Simulation summary

r2SCAN+rVV10 gives amorphous Si29.6Mg7O57.7N5.7 (remark: a learned potential made the glass; this method failed its lab check; its conductivities tend to be low) a Allen-Feldman thermal conductivity (600 K) of 1.23 W/(m K).
r2SCAN+rVV10 gives amorphous Hf-Ba-Ti-O (cation ratio Hf:Ba:Ti = 70:18:12) (remark: a learned potential made the glass; this method failed its lab check; its conductivities tend to be low) a Allen-Feldman thermal conductivity (100 K) of 0.353 W/(m K), a Allen-Feldman thermal conductivity (150 K) of 0.473 W/(m K), a Allen-Feldman thermal conductivity (200 K) of 0.566 W/(m K), a Allen-Feldman thermal conductivity (250 K) of 0.633 W/(m K), a Allen-Feldman thermal conductivity (400 K) of 0.743 W/(m K) and a Allen-Feldman thermal conductivity (500 K) of 0.777 W/(m K).